Task: estimate the PBE+D3(BJ) result for WSe₃ (tungsten triselenide) [No. 127] ((001)-plane biaxial strain: +1.5%).
Answer: atomic volume 34.4 A^3/atom

Task: estimate the MACE-MPA-0 (machine-learned potential) result for TaMn₆Al₃As₃ [No. 187] ((0001)-plane biaxial strain: -1.2%).
Answer: atomic volume 13.8 A^3/atom